Computed values

r²SCAN+rVV10 predicts that the reaction [C5H7O2]* + MoOCl4 → Cl* + [C5H7O2]MoOCl3* at a full inhibitor layer of acetylacetone (enol) (bound by Hacac + OH* → C5H7O2* + H2O; 3.6 per nm²) on a-Al<sub>2</sub>O<sub>3</sub> with an OH site density of 7.2 sites/nm² (1.11 nm² cell) (remark: not checked against measurements; a product has no bond to the surface, and might desorb; one patch of a glass that a learned potential made; the slab has a lower form) has a reaction energy (from the separated reactants to the adsorbed products) of -1.19 eV.